DFT results

Compound; Symmetry; Case; Theory; Remark; Result
ordered In0.5Ga0.5Se; R3m; -; PBE+D3(BJ); -; "a-axis lattice constant 3.894 Å; unit-cell edge length c 24.34 Å; ρ 5.338 g cm⁻³; mean nearest-neighbour distance 2.570 Å; mean interlayer distance 8.115 Å"
FeCoNi2; Pmm2; (110) surface, 8.1 Å film; DFT (r2SCAN); -; "density of states within about 0.2 eV of the Fermi energy 0.882 states/eV per atom; spin polarization around the Fermi energy -67.61 %; maximum atom-resolved spin moment 3.124 μ_B"
NbMnC2; P63/mmc; -; MACE-MPA-0 (machine-learned potential); -; "elastic constant C44 104.0 GPa; Poisson's ratio (Hill) 0.329; longitudinal sound velocity vl (polycrystalline) 7.872 km/s; aggregate shear-wave velocity VS 3.976 km/s; elastic-constant Debye temperature TD 619.0 K"
Al4FeMnMo6; I4mm; -; DFT (PBEsol); -; "density of states within about 0.4 eV of the Fermi energy 0.723 states/eV per atom; spin polarization around the Fermi energy 1.84 %; maximum atom-resolved spin moment 0.968 μ_B; mixing energy relative to Mo3MnAl2 and Mo3FeAl2 in the P4mm structure 1.113 meV/atom"
MoTa; Cmmm; -; DFT (PBEsol); -; density of states within about 0.4 eV of the Fermi energy 0.700 states/eV per atom
aurous bromide (AuBr); -; tellurium-for-bromine substitution (TeBr) in a sheet, dopant: Te, 25%; WC; doubtful: the cells may differ in a second way, such as a distortion that only some of them made, so their differences needn't come from the stated change; work function 5.36 eV
Sc2InAlN4; Cm; Hf substituting for Sc (site 1 of 2), 25% Hf; DFT (PBEsol); -; "calculated max. energy gap near EF 1.148 eV; calculated highest occupied to lowest unoccupied eigenvalue gap 0.000 eV"
Cu2MoTi; Pmn21; (100) face, slab thickness = 6.6 Å; MACE-MPA-0 (machine-learned potential); -; surface formation energy 1.73 J m⁻²
β-Si3N4; P63/m; neutral N vacancy (site 2 of 2), 28-atom cell; DFT (LDA); -; "cell spin magnetic moment 1 μ_B; maximum atom-resolved spin moment 0.204 μ_B"
aluminum monophosphide (AlP); Imm2; sulfur-for-phosphorus substitution (SP), (110)-oriented, in-plane biaxial strain of -1%, 1 of 16 sites doped; DFT (PBEsol); -; "a-axis lattice constant 3.830 Å; unit cell dimension b 3.897 Å; unit-cell edge length c 5.416 Å; avg. dopant–NN distance (4 neighbors) 2.428 Å; relative change in volume per atom -0.142 %"
titanium orthosilicate (TiSiO4); Cmmm; silver-for-silicon substitution (AgSi), 1/4 substitution; DFT (PBE); doubtful; "cell spin magnetic moment 0.500 μ_B; maximum atom-resolved spin moment 0.169 μ_B"
In2AuSb2; P2/c; (001) face, slab thickness = 8.6 Å; PBE+D3(BJ); -; density of states within about 0.2 eV of the Fermi energy 0.374 states/eV per atom